Simulation summary

Copper at an interstitial site (Cu(i)) in sphalerite (ZnS) was studied in DFT (r2SCAN), where its copper Bader net charge at a total defect charge of +1 equals 0.49 e and its copper Bader net charge at a total defect charge of -1 equals 0.45 e.
Within DFT (r2SCAN), copper at an interstitial site (Cu(i)) in inverse spinel Zn2SnO4 (P4_122) is found to have a copper Bader net charge at a total defect charge of +3 of 1.24 e, a copper Bader net charge at a total defect charge of +2 of 1.16 e and a copper Bader net charge at a total defect charge of +1 of 0.67 e.
Within DFT (r2SCAN), copper incorporated on the gallium sublattice (Cu(Ga)) in luzonite Ga0.75Al0.25As (alloy with an ordered atomic arrangement) (remark: this charge state isn't settled) is found to have a copper Bader net charge at a total defect charge of 0 of 0.30 e.
Copper incorporated on the niobium sublattice (Cu(Nb)) in B-Nb2O5 (C2/c) was studied in DFT (r2SCAN) (remark: this charge state isn't settled), where its copper Bader net charge at a total defect charge of +4 equals 1.45 e and its copper Bader net charge at a total defect charge of +3 equals 1.44 e.